## nickelous bromide (space group R$\bar{3}$m), T = 600 K
r²SCAN+U+rVV10 results
median heat-carrier MFP: 9.7 nm
median heat-carrier speed: 2.2 km/s
median phonon lifetime (heat-carrying modes): 4.1 ps

## Ga1 Ni2 Sb1 Ti2 (space group I$\bar{4}$2d), T = 600 K
r2SCAN meta-GGA results
median heat-carrier MFP: 33 nm
median heat-carrier speed: 3.2 km/s
median phonon lifetime (heat-carrying modes): 9.3 ps